V_O with NH added, near the amorphous SiO2/amorphous InGaZnO4 interface, z = 2.2 Å into amorphous InGaZnO4, with z = 0 at interface 1 | DFT-r2SCAN (remark: one site in one model; shallow levels aren't counted; the passivant doesn't stay bonded at the defect; a nearby site is lower; a lower state of another sort isn't counted; includes a wider rearrangement of the stack; a more oxidized form may be more stable) | stable charge with the Fermi level at the VBM of amorphous InGaZnO4 6 e | stable charge with the Fermi level at the CBM of amorphous InGaZnO4 0.00 e
V_O + N near the interface of a-Al2O3 on a-InGaZnO4, z = 1.6 Å into amorphous InGaZnO4, with z = 0 at interface 2 | DFT-r2SCAN (remark: one site in one model; shallow levels aren't counted; includes a wider rearrangement of the stack; a more oxidized form may be more stable) | stable charge with the Fermi level at the VBM of amorphous InGaZnO4 5 e